[harmonic transition-state theory on RPBE//rev-vdW-DF2] the reaction CH3C(CH)O* → CH3CO* + CH* on Ir(111): log10 of the forward rate constant in s⁻¹ (200 °C) = 5.1, log10 of the forward rate constant in s⁻¹ (300 °C) = 6.4, log10 of the forward rate constant in s⁻¹ (400 °C) = 7.3, log10 of the backward rate constant in s⁻¹ (300 °C, per site at unit coverages) = 1.8
[DFT (r2SCAN)] SnO2 (P42/mnm) with As on 6.25% of the Sn sites (1.7×10²¹ cm⁻³), periodic array of neutral dopants, at the undoped r2SCAN lattice, no spin-orbit coupling (remark: not checked against measurements): Fermi level above the conduction band edge (undoped host with as many electrons in rigid bands) = 1.580 eV, density of states at the Fermi level (undoped host with as many electrons in rigid bands) = 2.3e+21 per eV per cm³
[DFT-PBEsol] Mg-substituted wurtzite ZnO (25% cation-site substitution), unstressed, disorder represented by a single Zn36Mg12O48 quasirandom cell (remark: the same calculation in HSE06 missed its lab check): calculated band gap (counting any defect levels) = 1.3 eV
[rev-vdW-DF2 + harmonic transition-state theory] migration of the F atom deeper into Cu at its (111) surface, 2.0 F/nm², most stable surface site → most stable subsurface site within the top 2.15 Å (remark: not checked against measurements): log10 of the rate constant in s⁻¹ (200 °C) = -16.0, log10 of the rate constant in s⁻¹ (300 °C) = -11.0, log10 of the rate constant in s⁻¹ (400 °C) = -7.6
[r²SCAN+rVV10] Lu-doped layered hexagonal AlN (16.7% of cation sites, layers held flat), Al40Lu8N48 SQS supercell, one configuration, coherent with wurtzite (0001) at +1% biaxial strain: effective coordination number of Al = 3.6, mean bond length of Al = 1.861 Å, effective coordination number of Lu = 4.6, mean bond length of Lu = 2.125 Å, effective coordination number of N = 3.5, mean bond length of N = 1.883 Å
[r²SCAN-D4//ωB97X-D3(BJ)] vapor-phase Ru(C2H4)(CO)2 splitting into neutral Ru(C2H4)(CO) and CO fragments (remark: not checked against measurements; a ground state's spin is unsure): bond dissociation energy at 0 K = 2.19 eV
[rev-vdW-DF2 on r²SCAN+rVV10 geometries] one antimony atom on an unsupported 1H-WS2 monolayer with two neighbouring sulfur vacancies on the upper side (remark: the same calculation in r2SCAN+rVV10 missed its lab check): binding energy (at its deepest site, against the free atom, positive if bound) = 3.23 eV, energy relative to the free atom (at the transition state for passing through) = 3.69 eV, energy relative to an adatom on the pristine sheet (at its deepest site) = -2.94 eV, energy relative to an adatom on the pristine sheet (at the transition state for passing through) = 3.97 eV
[CCSD(T)//PBE0-D3(BJ)] gas-phase reaction CH3NHCN → CH2NCN + H2 (remark: not checked against measurements): reaction enthalpy at 298 K = 119.4 kJ/mol